H_i point defect near the interface of a-HfO$_2$ on a-InGa$_3$Zn$_2$O$_8$, within amorphous InGa$_3$Zn$_2$O$_8$, 1.4 Å off interface 1, attached to 1 O in charge state q = +1, to 1 In and 1 Zn in charge state q = -1 | HSE06 (remark: one site in one model; one charge is only metastable; this method missed its lab check; includes rebonding) | mass-weighted displacement ΔQ between charge states +1 and 0 8.3 amu^½ Å
SiCl(CH$_3$)$_3$(a) → Si(CH$_3$)$_3$(a) + Cl(a) on the Ru(0001) facet | RPBE//rev-vdW-DF2 (remark: the reactant is unbound in this method, so this means little) | forward barrier E$_a$,fwd, referenced to the adsorbed reactant 0.87 eV
gas-phase dissociative ionization e⁻ + SiCl(OMe)2 → SiCl(OMe)⁺ + OCH3 + 2 e⁻ | CCSD(T)//ωB97X-D3(BJ) (remark: not checked against measurements) | thermochemical onset at 0 K 12.04 eV
Pca2₁ ZrO$_2$ with 6.25% Bi on cation sites, compensated by vacancies on 1.56% of O sites, no applied stress, random alloy modelled by one Zr$_{30}$Bi$_2$O$_{63}$ SQS, single-domain, axis convention: 1 the longest axis, 3 parallel to P on the fluorite-referenced branch | LDA (remark: not checked against measurements) | piezoelectric stress coefficient e$_{33}$ -1.65 C/m² | piezoelectric stress coefficient e$_{31}$ -1.29 C/m² | piezoelectric stress coefficient e$_{32}$ -1.74 C/m² | piezoelectric stress coefficient e$_{15}$ -0.21 C/m² | piezoelectric stress coefficient e$_{24}$ 0.74 C/m²
amorphous InGaZnO4, Ga atom (bonded to 5 O; 3.43 Å from the defect) at interstitial H (charge -1; as a hydroxyl; nearest metals Zn at 2.4 Å, Zn at 2.5 Å, In at 2.6 Å, Zn at 3.0 Å and Ga at 3.4 Å) | r2SCAN (remark: such values missed their lab check; a learned potential made the glass; metals trap two of the electrons, and in HSE06 such forms are almost never as stable as charge +1; the sign means little, as η is near 1) | gallium-71 quadrupolar coupling C_Q 9.1 MHz | quadrupole asymmetry parameter η 0.90
SiCl* dissociation to Cl* + Si* over Si-terminated NbSi$_2$(10$\bar{1}$2) | rev-vdW-DF2 | Si-Cl bond length in the transition state (breaking bond) 2.62 Å | magnitude of the imaginary frequency at the transition state in the rigid-slab approximation 72 1/cm | transition-state net Bader charge of the adsorbate -0.55 e | ZPE correction to the forward barrier -0.02 eV
2H-phase MoS$_2$ (P63/mmc) with 2% Ta-for-Mo substitution (dopant concentration 3.7×10²⁰ cm⁻³), non-SOC calculation, bulk layered phase, ordered array of charge-neutral dopants, undoped lattice constants from r2SCAN+rVV10 | TASK on r2SCAN+rVV10 geometries (remark: not checked against measurements) | energy shift of the top of the valence band on doping, with the cores of the host atoms lined up 0.047 eV | VBM spectral weight 97 % | fraction of the valence band edge state on tantalum 1.6 % | CBM shift upon doping, with host-core alignment 0.015 eV | unfolded spectral weight of the conduction band minimum 98 % | Ta-projected weight of the conduction-band edge 0.2 %
NZr (space group Fm$\bar{3}$m, No. 225), dissolved Zn, chemical-potential range limited by precipitation of the pure elements or by vacancies forming spontaneously, without other compounds as competing phases | r2SCAN (remark: not checked against measurements) | equilibrium E$_a$ for interstitial diffusion from the ground-state site, Zr-rich 6.82 eV | equilibrium E$_a$ for interstitial diffusion from the ground-state site, N-rich 8.90 eV
gaseous SiMe2(NMe2)2, name: bis(dimethylamino)dimethylsilane | ωB97X-D3(BJ) | centre-to-ligand Si–C distance 1.873 Å | centre-to-ligand Si–N distance 1.726 Å | C–Si–C valence angle 108 degrees | smallest C–Si–N valence angle 108 degrees | maximum bond angle θ(C-Si-N) 113 degrees | N–Si–N valence angle 106 degrees
Ir (space group Fm$\bar{3}$m, No. 225), S trapped at a vacancy, equilibrium vacancies, 1 bar S$_2$, compound formation excluded | r2SCAN (remark: not checked against measurements) | log10 of the equilibrium concentration of dissolved S in atoms per host atom at 100 °C -29.7 | log10 of the equilibrium concentration of dissolved S in atoms per host atom at 400 °C -18.1 | log10 of the equilibrium concentration of dissolved S in atoms per host atom at 800 °C -12.7
the reaction Ta(NH2)* → Ta* + NH2* on N-terminated ε-TaN(10-11) | harmonic transition-state theory on RPBE//rev-vdW-DF2 | log10 of the rate constant of the forward reaction in s⁻¹ at 200 °C 2.3 | log10 of the rate constant of the forward reaction in s⁻¹ at 300 °C 4.2 | log10 of the rate constant of the forward reaction in s⁻¹ at 400 °C 5.5 | log₁₀(k_−1/s⁻¹), reverse step, per site with θ = 1 for each reacting adsorbate, T = 300 °C 6.4
Mo_5 supported on non-terminated Si(100) with a p(2×2) buckled-dimer structure, energetically preferred 3D or upright adsorption geometry | r2SCAN+rVV10 (remark: an atom lies within the surface) | shortest Mo-Mo distance in the cluster 2.26 Å | shortest adsorbate–Si(surface) distance 2.41 Å | Bader net charge on the supported cluster (positive = electron-deficient) 1.42 e | total Hirshfeld spin moment of the cluster 0.9 μB | adhesion energy of the cluster to the support, without cluster relaxation energy (positive = attractive) 15.07 eV